DFT results

PET-OMat-S (machine-learned potential) gives Si replacing Al in Heusler AlCo2Ti in #225 (1 in 8) a substitutional energy of -0.3 eV.